{"compound": "luzonite Ga0.75Al0.25As", "space_group": "P-43m", "system": "substitutional Ni on the Al site, ordered phase of the alloy", "method": "HSE06 hybrid DFT", "remark": "a charge may not be stable; this method missed its lab check", "q_min (lowest stable charge state) [e]": -2}
{"compound": "an O vacancy with added Se near the interface of amorphous Al2O3 on amorphous InGaZnO4", "system": "0.2 Å into the amorphous InGaZnO4 from interface 1", "method": "TASK", "remark": "one site in one model; a metastable level in HSE06; the glass itself may hold the carrier; the passivant doesn't stay bonded at the defect; includes a wider rearrangement of the stack; its depth differs with its charge; the same calculation in HSE06 missed its lab check", "ε(+5/+4) − E_VBM, a-InGaZnO4 [eV]": 0.29}
{"compound": "wurtzite AlN", "system": "substitutional Hf on the Al site complexed with substitutional S on the N site, charge 0, spin 1, about C3v symmetry, nucleus: Al with 4 N at 1.84 to 1.91 Å, 3.2 Å from the atom with the most spin, mean of 6 alike", "method": "r2SCAN on HSE06 geometries", "remark": "the sign means little, as η is near 1", "²⁷Al quadrupolar coupling constant [MHz]": -3.33}
{"compound": "low-cristobalite SiO2(101) carrying 4.9 single (Q³) SiOH groups per 100 Å²", "system": "reaction In-O-H* + SiH3(NiPr2) → In-O-SiH3* + HNiPr2 (next cycle's ligand exchange; following O-H* + InMe3 → O-InMe2* + CH4 and then O-InMe2* + H2O → O-InMe(OH)* + CH4 and then O-InMe(OH)* + H2O → O-In(OH)2* + CH4; the grafted In is bonded to one O and one OH of the surface), cell area 1.63 nm²", "method": "r2SCAN+rVV10", "remark": "the starting surface has a lower form", "saddle-point distance R(H···N) of the bond formed in the reaction [Å]": 1.32, "saddle-point distance R(Si···O) of the bond formed in the reaction [Å]": 2.77, "saddle-point distance R(H···O) of the bond formed in the reaction [Å]": 1.81, "interatomic O-H distance at the TS for the shorter of two bonds that break [Å]": 0.98, "transition-state O-H bond length, longer of the two bonds broken [Å]": 1.20, "TS bond length of the scissile Si-N bond [Å]": 1.81}
{"compound": "Si0.5Ge0.5(100)-(2×1), with one H on each dimer atom", "system": "etch step (*Ge)(*GeH)(*Si)SiH → the surface without it + SiH2(g) (SiH2 leaving, with its neighbour's H), at the Si that starts bonded to H at 1.49, Si at 2.36, Ge at 2.40 and Ge at 2.45 Å, whose 2.40 Å bond breaks, whose 2.36 Å bond breaks, whose 2.45 Å bond breaks, 1.22 nm² cell", "method": "r2SCAN+rVV10", "remark": "for the first to leave a perfect terrace; one random arrangement of the alloy; other bonds change too", "zero-point vibrational energy correction to the reaction energy, products at infinite separation [eV]": -0.18}
{"compound": "amorphous In-Ga-Zn oxide (In:Ga:Zn = 2:1:3)", "system": "O atom (of a hydroxyl; neighbours Zn at 2.01 Å (which has 4 O), Zn at 2.02 Å (4 O), Zn at 2.04 Å (4 O); H at 0.979 Å; 0.98 Å from the defect) at interstitial H (charge +1; as a hydroxyl; nearest metals Zn at 2.5 Å, Zn at 2.5 Å, In at 2.7 Å, Zn at 2.7 Å and In at 3.0 Å)", "method": "r2SCAN with half a core hole", "remark": "such values missed their lab check; a learned potential made the glass", "O K-edge absorption onset shift relative to the same atom without the defect [eV]": 2.87, "O K-edge XANES centroid shift (same atom, with defect minus without) [eV]": 1.60}
{"compound": "the reaction HI* → H* + I* on Ru(0001) precovered with 1.9 (EtCp) per nm²", "system": "1.59 nm² cell", "method": "harmonic transition-state theory on RPBE//rev-vdW-DF2", "remark": "the reactant is unbound in this method, so this means little", "log10 of the forward rate coefficient in s⁻¹ at 200 °C": 8.2, "log10 of the forward rate coefficient in s⁻¹ at 300 °C": 9.0, "log10 of the forward rate coefficient in s⁻¹ at 400 °C": 9.6}
{"compound": "4H-CSi", "space_group": "P6_3mc", "system": "interstitial Al atom, 4H polytype, charge state +1", "method": "HSE06 hybrid DFT", "remark": "from a small supercell, whose images affect the defect strongly", "on-site spring constant k_min of aluminum in the most compliant direction [eV/Å²]": 19.4, "on-site force constant of Al along the intermediate principal axis [eV/Å²]": 22.4, "on-site spring constant k_max of aluminum in the direction of greatest stiffness [eV/Å²]": 41.4}
{"compound": "gaseous SnMe3(CH2tBu)", "system": "name: trimethyl(neopentyl)tin", "method": "G0W0@ωB97X-D3(BJ)//ωB97X-D3(BJ)", "vertical ionization energy from occupied level 1 (counted from the HOMO, degenerate levels as one) [eV]": 9.4}
{"compound": "Pbcn-phase HfO2 with Al and P substituting 9.38% and 9.38% of the cations, respectively", "system": "relaxed lattice parameters and positions (zero stress), one Hf26Al3P3O64 SQS, no configurational averaging", "method": "r2SCAN meta-GGA", "remark": "not checked against measurements", "energy relative to the monoclinic phase [meV per formula unit]": 117.7}
{"compound": "monoclinic HfO2", "system": "substitutional Lu on the Hf site complexed with substitutional Nb on the Hf site, most stable configuration of each charge state", "method": "HSEsol", "remark": "the supercell may bias an open shell's anisotropy; not checked against measurements", "strain derivative of the defect formation energy, dE_f/dε, for biaxial tension in the (001) plane, q = -1, EF at the VBM [meV/%]": -80, "first derivative of the defect formation energy with respect to tensile strain, [100] uniaxial stress, q = -1, Fermi level pinned at the top of the valence band [meV/%]": -71}
{"compound": "layered h-Al0.75Sc0.25N (constrained flat) doped with 8.33 cat.% Si and with C on 8.33% of the anion sites", "system": "relaxed lattice parameters and positions (zero stress), one Al32Sc12Si4C4N44 SQS, no configurational averaging", "method": "r2SCAN+rVV10", "crystal volume per cation-sublattice site [Å3]": 21.25, "c-to-a ratio": 1.272}